DFT-HSE06 predicts that LiAgMn2Zr2S8 [Imm2] (remark: not the ground state; doubtful: it includes the strain energy of another functional's geometry) has a heat of formation of -1.18 eV atom⁻¹.
r2SCAN+rVV10 gives ordered Sc₀.₄In₀.₄Ga₀.₂N [Immm] a CBM effective mass of 0.16 m₀.